Calculated properties

Compound, Symmetry, Functional, Voigt–Reuss–Hill shear modulus [GPa], Isotropic Young's modulus in the Voigt–Reuss–Hill (VRH) scheme [GPa], C11 [GPa], C12 [GPa], C13 [GPa], C33 [GPa]
tetragonal HfPt₂ intermetallic, No. 139, PET-OMAD-S (machine-learned potential), 57.85, 158.5, 239.0, 204.6, 158.6, 304.9